Q: What does r2SCAN ΔSCF give for a Ga atom (with a share of the trapped electrons; neighbours O at 1.84, 1.86 and 1.87 Å; nearest metal In at 2.58 Å; 1.82 Å from the defect) at an O vacancy holding one H (charge -1; as H on metal; the missing O was bonded to 1 In and 2 Ga; nearest metals Ga at 1.8 Å, In at 2.1 Å, Ga at 2.1 Å, Ga at 3.4 Å and Ga at 3.6 Å) in amorphous In-Ga mixed oxide with a molar In-to-Ga ratio of 1:5 (remark: not checked against measurements; a learned potential made the glass; metals trap two of the electrons, and in HSE06 such forms are almost never as stable as charge +1; without the cell's charged background, about 0.2 eV higher per unit of positive charge)?
A: The core-electron binding energy shift ΔCEBE of Ga 2p from the Ga mean in the defect-free film is -1.19 eV.

Task: estimate the HSE06 result for Cl on O's site next to F on O's site in monoclinic ZrO2 [P21/c] (charge +1, spin 1/2, on the O site with 3 Zr at a mean 2.09 Å and the O site with 3 Zr at a mean 2.09 Å, about C1 symmetry, nucleus: Zr with 7 O at 2.05 to 2.26 Å, 3.23 Å from the atom with the most spin).
Answer: atomic spin population (Voronoi partitioning) 0.045 electrons, site-projected net spin of s character (PAW sphere) 0.004 electrons, atomic d spin population ρd (PAW sphere) 0.035 electrons and f component of the site's PAW-sphere spin magnetisation 0.001 electrons

Task: estimate the HSE06 ΔSCF on r2SCAN+rVV10 geometries result for a surface Hf atom (bonded to 5 O and 2 F, and to F of the adsorbate; 1.4 Å below the adsorbate-free surface's top heavy atom) beside intact adsorbed BF3 on monoclinic HfO₂ with a fluorinated (001) face carrying bridging fluorine at an areal density of 7.6 nm⁻² (adsorbate coverage of 0.95 per nm²) (remark: its lab check passed, but had no case like this; one of several forms of this termination; the surface is metastable, as it has a lower form; its calibration, in a metal, may not carry over; less sure for a transition metal in a compound).
Answer: EB(Hf 4f7/2) (adsorbate-free surface E_vac = 0, calibrated to one experimental line) 23.36 eV

Task: estimate the HSE06 result for Be on Al's site next to Li on Al's site in wurtzite AlN [P63mc] (in its lowest form at each charge) (remark: the pair may not be bound; not checked against measurements).
Answer: trace of the relaxation volume tensor for q = -2, EF at the VBM 0.3 Å^3, relaxation volume ΔV_rel of the -2 charge state, Fermi energy at the conduction band edge -13.7 Å^3, ∂E^f/∂ε_biax, (001) plane, tensile ε > 0, q = -2, EF = VBM -224 meV/%, strain derivative of the defect formation energy for uniaxial stress along [100] (tensile strain positive), charge state -2, EF at the VBM, minimum over defect orientations -86 meV/% and max ∂E_form/∂ε for [100] uniaxial stress, tension positive, maximum taken over orientations, charge state q = -2, εF = VBM -73 meV/%

Q: What does PBEsol ΔSCF on r2SCAN+rVV10 geometries give for a C atom (in C6H13O3V; bonded to 3 H and C; C-C 1.49 Å; one of 2 alike) of the adsorbed product of the step O-VO(OiPr)2* + H → O-VO(OiPr)(OCMe2)* + H2 (earlier: VO(OiPr)3 binds at O-H and loses OiPr as iPrOH) on SiO₂(101) (α-cristobalite, single SiOH: 4.9 nm⁻²) (adsorbate coverage of 0.61 per nm²) (remark: not checked against measurements; the product may have lower forms; less sure, as electrons probably drifted into a level that the hole pulls down)?
A: The core-level C 1s binding-energy shift (relative to C bonded to 3 H and C in gaseous VO(OiPr)3) is 0.34 eV.

Task: estimate the rev-vdW-DF2 result for the band of the Si-H stretch of SiH bonded to three Si (2 modes per cell) at the reacting site after the step Si-H* + CoCp2 → Si-C5H5* + CoH(C5H5) on Si(100)-(2×1), with one H on each dimer atom (1.2 nm² cell) (remark: the product may have lower forms).
Answer: intensity-weighted harmonic frequency ΣI_iω_i/ΣI_i 2113 cm^-1

Q: What does transition-state theory on RPBE with PBEsol's prefactor give for one Al atom adsorbed on the Ti(0001) slab with an applied equibiaxial tensile strain of 1.5% (remark: not checked against measurements; only a scale, as the barrier is under 3 kT)?
A: The rate constant k_hop(250 °C) per path, easiest direction is 4.4e+11 s⁻¹ and the rate constant k_hop(400 °C) per path, easiest direction is 7.4e+11 s⁻¹.

Task: estimate the r²SCAN result for an O atom (bonded to 3 In and 1 Ga; 3.98 Å from the defect) at interstitial H (charge +1; as a hydroxyl; nearest metals Zn at 2.4 Å, Zn at 2.4 Å, In at 2.7 Å, In at 2.9 Å and Ga at 3.0 Å) in amorphous InGaZnO_x (In/Ga/Zn molar ratio 3/1/1) (remark: such values missed their lab check; a learned potential made the glass).
Answer: ¹⁷O quadrupolar coupling constant C_Q -1.78 MHz and quadrupolar asymmetry 0.70

Task: estimate the r2SCAN+rVV10 result for Zn_2 on NH-terminated TiN(111), NH filling every site of the next N layer (minimum-energy surface-parallel geometry) (remark: an idealized termination).
Answer: closest Zn···Zn contact within the cluster 2.88 Å, shortest distance to a surface H atom 2.58 Å, Q_Bader of the cluster 0.04 e, total Hirshfeld spin moment of the cluster 0.0 μB and E_adh (vs. isolated cluster at its as-adsorbed geometry, positive if bound) 0.46 eV

Task: estimate the r2SCAN+rVV10 result for the band of the symmetric N-H stretch of NH2 bonded to Hf (one mode per cell) at the reacting site before the step N-Hf(NH2)(NEtMe)2* + NH3 → N-Hf(NH2)2(NEtMe)* + HNEtMe (earlier: Hf(NEtMe)4 binds at N-H and loses NEtMe as HNEtMe, then NH3 replaces the grafted group's NEtMe with NH2, releasing HNEtMe) on β-Si3N4(0001) with 6.0 NH2 and 6.0 NH per nm² (1.5 nm² cell).
Answer: average bond length for the stretching mode 1.014 Å and Cartesian interatomic force constant along the bond 41.2 eV/Å²

Q: What does HSE06 give for the magnesium–cadmium complex (Mg_Ga–Cd_Ga) in hexagonal GaN (total magnetization (μB): 1 for q = -1, 0 for q = -2) (remark: the pair isn't bound at some charges; such energies were too low in their lab check)?
A: The classical (Franck-Condon) emission energy for radiative electron capture at charge -1 is 1.56 eV, the optical ionization energy (vertical) for electron detrapping from charge -2 is 2.50 eV, the vertical emission energy for recombination of a valence band hole with the defect in charge state -2 is 0.71 eV and the vertical photoionization energy for hole emission from charge state -1 is 1.65 eV.

Q: What does r2SCAN-D4//ωB97X-D3(BJ) give for gaseous AsH(NEt2)2 (name: bis(diethylamino)arsine) (remark: not checked against measurements)?
A: The vertical ionization energy is 7.07 eV and the ionization energy (adiabatic) is 6.81 eV.